{"formula": "beta-Si3N4", "sg": "P63/m", "case": "interstitial Zn", "xc": "r2SCAN with HSE06 band edges", "remark": "a lower state may be missing; such peaks were too low in GaN", "emission peak energy for radiative hole capture in charge state 0 [eV]": 2.17}